Simulation summary

[ωB97M-V//ωB97X-D3(BJ)] gas-phase dissociative electron attachment e⁻ + ZrCl2(OMe) → ZrCl2 + OCH3⁻ (remark: not checked against measurements): thermochemical reaction threshold ΔE(0 K) = 3.77 eV